First-principles data

Task: estimate the r²SCAN result for interstitial N at the Lomer edge dislocation in Ge (Fd-3m) (Burgers vector 1/2⟨110⟩, line along ⟨110⟩, glide plane (001), core structure: 5/7 ring, one defect per 16.1 Å of line) (remark: this method missed its lab check in Si; may be much too strong, as the cell's other dislocations add to the shear; the clean dislocation would itself be charged; the crystal between the cell's cores is strongly sheared).
Answer: dislocation binding energy of the defect with charge +1, positive if attractive 1.40 eV

Task: estimate the PBEsol result for osmium replacing gold at the 60-degree (1/2)⟨110⟩ dislocation in gold (Fm$\bar{3}$m, No. 225) (b = 1/2⟨110⟩, line direction ⟨110⟩, slip plane (111), defect spacing of 8.7 Å along the line) (remark: the same calculation in r2SCAN missed its lab check in other metals).
Answer: defect–dislocation interaction energy, with attraction counted as positive 0.03 eV

Task: estimate the HSE06 on r2SCAN geometries result for Al-site Cu in the core of the 30° Al-core Shockley partial in aluminum antimonide (F$\bar{4}$3m, No. 216) (Burgers vector 1/6⟨112⟩, line along ⟨110⟩, glide plane (111), core structure: glide set, with its core atoms paired along the line, one defect per 17.5 Å of line) (remark: the same calculation in r2SCAN missed its lab check in Si).
Answer: segregation energy to the dislocation with E$_F$ at VBM + 0.28 eV, sign chosen so that positive means attraction 1.32 eV and segregation energy to the dislocation with E$_F$ at VBM + 1.35 eV, sign chosen so that positive means attraction -0.08 eV

Task: estimate the HSE06 on r2SCAN geometries result for substitutional Co on the Al site at a pure-screw threading dislocation (b = c) in aluminum nitride (P6$_3$mc, No. 186) (Burgers vector b = [0001], ξ ∥ [0001], most stable core structure found, defect spacing of 10.0 Å along the dislocation line) (remark: the same calculation in r2SCAN missed its lab check in Si).
Answer: dislocation binding energy of the defect with charge -1, positive if attractive 1.48 eV, dislocation binding energy of the defect with charge 0, positive if attractive 2.05 eV and dislocation binding energy of the defect with charge -2, positive if attractive 3.36 eV

Task: estimate the HSE06 on r2SCAN geometries result for substitutional Ni on the Ga site at a perfect basal ⟨a⟩ screw dislocation in gallium(III) nitride (P6$_3$mc, No. 186) (Burgers vector 1/3⟨11-20⟩, line along ⟨11-20⟩, core structure: shuffle set, in the middle of a six-membered ring, one defect per 12.7 Å of line) (remark: the same calculation in r2SCAN missed its lab check in Si).
Answer: segregation energy to the dislocation with E$_F$ at VBM + 0.16 eV, sign chosen so that positive means attraction 1.66 eV and segregation energy to the dislocation with E$_F$ at VBM + 2.98 eV, sign chosen so that positive means attraction 0.91 eV

Q: What does r²SCAN give for Si_P at the In-core Lomer edge dislocation in indium(III) phosphide (F$\bar{4}$3m, No. 216) (Burgers vector 1/2⟨110⟩, line along ⟨110⟩, glide plane (001), core structure: 5/7 ring, one defect per 16.7 Å of line) (remark: this method missed its lab check in Si; the core shifts or is rebuilt, so it depends on the defects' spacing; includes the potential of a charged line, which depends on the cell; the crystal between the cell's cores is strongly sheared)?
A: The segregation energy to the dislocation with E$_F$ at VBM + 0.37 eV, sign chosen so that positive means attraction is 0.77 eV and the segregation energy to the dislocation with E$_F$ at VBM + 0.61 eV, sign chosen so that positive means attraction is 0.55 eV.

Q: What does HSE06 on r2SCAN geometries give for Ga-site Fe in the core of the 30° Ga-core Shockley partial in gallium antimonide (F$\bar{4}$3m, No. 216) (Burgers vector 1/6⟨112⟩, line along ⟨110⟩, glide plane (111), core structure: glide set, with its core atoms paired along the line, one defect per 17.3 Å of line) (remark: the same calculation in r2SCAN missed its lab check in Si; one charge is missing in this method; includes the potential of a charged line, which depends on the cell; an electronic state is unsure)?
A: The segregation energy to the dislocation with E$_F$ at VBM + 0.1 eV, sign chosen so that positive means attraction is 0.22 eV and the segregation energy to the dislocation with E$_F$ at VBM + 0.69 eV, sign chosen so that positive means attraction is 0.15 eV.

Q: What does HSE06 on r2SCAN geometries give for substitutional N on the Si site at the C-core 30° Shockley partial in silicon carbide (F$\bar{4}$3m, No. 216) (Burgers vector 1/6⟨112⟩, line along ⟨110⟩, glide plane (111), core structure: glide set, with its core atoms paired along the line, one defect per 12.3 Å of line) (remark: the same calculation in r2SCAN missed its lab check in Si)?
A: The binding energy to the dislocation (positive = attractive) for a mid-gap Fermi level, charge state 0 at the core and +1 in the bulk is 1.10 eV, the dislocation binding energy of the defect with charge +1, positive if attractive is 0.83 eV and the dislocation binding energy of the defect with charge 0, positive if attractive is 1.84 eV.

Q: What does PBEsol give for V on Ag's site at the 1/2⟨110⟩ edge dislocation in Ag (Fm-3m) (Burgers vector 1/2⟨110⟩, line along ⟨112⟩, glide plane (111), one defect per 9.9 Å of line) (remark: the same calculation in r2SCAN missed its lab check; only the best place tried, as it's hardly bound or is repelled)?
A: The defect–dislocation interaction energy, with attraction counted as positive is -0.02 eV.

Task: estimate the r²SCAN result for Te substituting for As at the Ga-core vacancy-type Frank partial dislocation in gallium(III) arsenide (F$\bar{4}$3m, No. 216) (b = 1/3⟨111⟩, line direction ⟨110⟩, stacking fault on (111), lowest-energy core structure found, one defect per 16.0 Å of dislocation line) (remark: this method missed its lab check in Si; includes the potential of a charged line, which depends on the cell).
Answer: dislocation binding energy of the defect with charge +1, positive if attractive 0.40 eV

Task: estimate the PBEsol result for Ar_Mo at the 71° mixed 1/2⟨111⟩ dislocation in molybdenum (Im$\bar{3}$m, No. 229) (b = 1/2⟨111⟩, line direction ⟨111⟩, slip plane (110), defect spacing of 8.1 Å along the line) (remark: the same calculation in r2SCAN missed its lab check in other metals).
Answer: defect–dislocation interaction energy, with attraction counted as positive 1.81 eV

Q: What does HSE06 on r2SCAN geometries give for Al on Si's site at the perfect screw dislocation in Si (Fd-3m) (Burgers vector 1/2⟨110⟩, line along ⟨110⟩, core structure: glide set, reconstructed with a double period, one defect per 15.4 Å of line) (remark: the same calculation in r2SCAN missed its lab check)?
A: The dislocation binding energy of the defect with charge -1, positive if attractive is 0.36 eV.